Calculated properties

Calculations on hexagonal tungsten dinitride (WN$_{2}$) (P$\bar{6}$m2, #187) with r²SCAN yield a bulk modulus of 369 GPa. With r2SCAN+U+rVV10, we obtain for triclinic Mn$_{3}$Si$_{4}$O$_{12}$ (P$\bar{1}$, #2) a bulk modulus of 76 GPa. Calculations on orthorhombic FeCoNi$_{4}$ (Pmmm, #47) with r²SCAN yield a bulk modulus of 216 GPa. Calculations on monoclinic KSiC$_{11}$NF$_{6}$ (Pm, #6) with r2SCAN+rVV10 yield a bulk modulus of 105 GPa. Calculations on rhombohedral Sr$_{7}$Sn(BO$_{3}$)$_{6}$ (R$\bar{3}$, #148) with r²SCAN yield a bulk modulus of 69 GPa. With r²SCAN, we obtain for orthorhombic NdCrS$_{3}$ (Pnma, #62) a bulk modulus of 94 GPa. Calculations on WBeB (P-62m) with r²SCAN yield a bulk modulus of 284 GPa. Calculations on tetragonal LaYCo$_{4}$B$_{4}$ (P4/mmm, #123) with r²SCAN yield a bulk modulus of 147 GPa. Calculations on rhombohedral CoNi$_{2}$Cu$_{2}$ (R$\bar{3}$m, #166) with r²SCAN yield a bulk modulus of 197 GPa. Calculations on tetragonal WTc$_{2}$O$_{6}$ (P4$_{2}$/mnm, #136) (without spin polarization) with r2SCAN+U yield a bulk modulus of 294 GPa. With r²SCAN, we obtain for cubic TiTaMn$_{2}$ (Fm$\bar{3}$m, #225) a bulk modulus of 203 GPa. With r²SCAN, we obtain for monoclinic Al1 B1 Be1 O4 (Pc) a bulk modulus of 166 GPa. Calculations on monoclinic KCaLaGd2Y2O5Cl6 (#8) with r²SCAN yield a bulk modulus of 30 GPa. Calculations on monoclinic VSI (C2/m, #12) with r2SCAN+rVV10 yield a bulk modulus of 30 GPa. With r2SCAN+U, we obtain for monoclinic Ba$_{2}$Mn(OH)$_{6}$ (P2$_{1}$/c, #14) a bulk modulus of 44 GPa. Calculations on half-Heusler LiMgP (F-43m) with r²SCAN yield a bulk modulus of 57 GPa. With r²SCAN, we obtain for LaFe2Ge2 (I4/mmm) a bulk modulus of 98 GPa. With r²SCAN, we obtain for trigonal Nb$_{3}$Fe$_{8}$Zn (P3m1, #156) a bulk modulus of 167 GPa. With r2SCAN+U, we obtain for monoclinic MgCd$_{2}$FeSn$_{2}$O$_{8}$ (C2, #5) a bulk modulus of 146 GPa. Calculations on cubic PaN$_{2}$ (Fm$\bar{3}$m, #225) with r²SCAN yield a bulk modulus of 220 GPa. Calculations on tetragonal Cr$_{2}$V$_{3}$N$_{3}$ (I4/mmm, #139) (without spin polarization) with r²SCAN yield a bulk modulus of 313 GPa. Calculations on tetragonal Ba$_{3}$Fe$_{2}$Sc$_{2}$P$_{2}$O$_{5}$ (I4/mmm, #139) with r²SCAN yield a bulk modulus of 91 GPa. Calculations on rhombohedral TiMo$_{6}$Mn (R$\bar{3}$m, #166) with r²SCAN yield a bulk modulus of 215 GPa. With r²SCAN, we obtain for trigonal Zr$_{2}$Nb$_{2}$Mn$_{6}$ZnGa (P$\bar{3}$m1, #164) a bulk modulus of 99 GPa.